Computed values

When the reaction HfCl4 → HfCl3* + Cl* at a full inhibitor layer of CF3COOH (bound by CF3COOH → C2O2F3* + ½ H2; 6.1 per nm²), less one molecule per cell, on clean copper (111) surface (1.48 nm² cell) is calculated with r2SCAN+rVV10 (remark: the inhibitors move aside, over an unknown barrier), the q_Bader of the reacting Cu atom at the transition state is -0.14 e, the q_Bader of the reacting Hf atom at the transition state is 2.46 e and the q_Bader of the reacting Cl atom at the transition state is -0.53 e.